DFT results

- orthorhombic C₆H₉FO₄ (space group P2₁2₁2₁), pressure: 4 GPa: r2SCAN+D3(BJ) longest distance from H to its first shell of neighbours 1.092 Å, change in volume -15.12 %
- C22H10Cl4N2 (space group P-1), at 2 GPa: r2SCAN+D3(BJ) longest distance from H to its first shell of neighbours 1.084 Å, change in volume -10.86 %
- C9H8INO2S (space group P-1): r2SCAN+D3(BJ) longest distance from H to its first shell of neighbours 1.092 Å
- triclinic C₁₂H₈Br₂AuN₄ (space group P1̄): r2SCAN+D3(BJ) longest distance from H to its first shell of neighbours 1.083 Å
- triclinic C₁₆H₂₀S₂ (space group P1̄), pressure: 2 GPa: r2SCAN+D3(BJ) longest distance from H to its first shell of neighbours 1.092 Å, change in volume -10.96 %
- triclinic C₁₆H₈F₆O₆S₂ (space group P1̄), pressure: 1 GPa: HSE06+D3 longest distance from H to its first shell of neighbours 1.080 Å, change in volume -6.572 %
- GeH3Cl (space group Cmc21), +1% biaxial strain in the (001) plane: HSE06+D3 longest distance from H to its first shell of neighbours 1.515 Å, strain normal to the (001) plane -0.654 %
- C3H3BrO2 (space group Cmc21), at 2 GPa: HSE06+D3 longest distance from H to its first shell of neighbours 1.098 Å, change in volume -11.18 %
- monoclinic C₄H₂N₄S₄ (space group C2/c), pressure: 6 GPa: HSE06+D3 longest distance from H to its first shell of neighbours 1.080 Å, change in volume -23.09 %
- monoclinic C₆H₁₀O₆ (space group C2), pressure: 4 GPa: HSE06+D3 longest distance from H to its first shell of neighbours 1.097 Å, change in volume -13.55 %
- monoclinic C₇H₃IN₄ (space group P2₁), pressure: 3 GPa: r2SCAN+D3(BJ) longest distance from H to its first shell of neighbours 1.079 Å, change in volume -13.62 %
- triclinic C₁₄H₁₂N₂O₄ (space group P1̄), pressure: 3 GPa: r2SCAN+D3(BJ) longest distance from H to its first shell of neighbours 1.096 Å, change in volume -14.97 %